Task: estimate the PBEsol on HSE06 geometries result for an Os dopant on an Al site in wurtzite aluminum nitride (charge 0, spin 1/2, about Cs symmetry, nucleus: Al with 4 N at 1.88 to 1.90 Å, 3.15 Å from the atom with the most spin, mean of 2 alike) (remark: the isotropic part lacks core polarization).
Answer: isotropic ²⁷Al HFCC 22.3 MHz and b(²⁷Al) = (A∥ − A_iso)/2 1.18 MHz

Task: estimate the HISS result for V_Ga near the interface of Al2O3 on Ga-terminated GaAs(001) (3.2 Å into the GaAs from interface 1, the upper cation-terminated (001) face of GaAs against Al2O3, at a site bonded to 4 As, Fermi level at the VBM of GaAs, against α-Ga) (remark: one site in one model; includes a wider rearrangement of the stack; a hybrid's energy for a metal is a doubtful reference; not checked against measurements).
Answer: E_f (q = -1) 4.03 eV

Q: What does RPBE//rev-vdW-DF2 give for SiH3Cl* → SiH2Cl* + H* on CoSi2(111), Si-terminated, 0.7 iPr-DAD nm⁻² precoverage (1.49 nm² cell, iPr-dad: 1,4-diisopropyl-1,4-diazabutadiene) (remark: not checked against measurements)?
A: The reaction energy relative to isolated adsorbed species, without coadsorbate interactions is -0.87 eV.

Task: estimate the DLPNO-CCSD(T)/CBS//B3LYP-D4 plus ωB97M-V/SMD solvation result for the aqueous reaction H3PO4 + GeF2(OH)(OSiH3) → P(O)(OH)2(OGeF2(OH)) + SiH3(OH) (undissociated molecules at 1 mol/L in pure water, no explicit solvent) (remark: checked against only a few measurements).
Answer: free-energy change ΔG from reactants to products at 25 °C 16.9 kJ mol⁻¹